- rhombohedral perovskite lanthanum aluminate, Ca–vacancy defect pair (CaLa–VAl): HSE06 (remark: the host may rearrange around Ca_La–v_Al(+1); a lower state of Ca_La–v_Al(+1) may be missing; a level of Ca_La–v_Al may be missing; shallow levels aren't counted) maximum stable defect charge q 1 e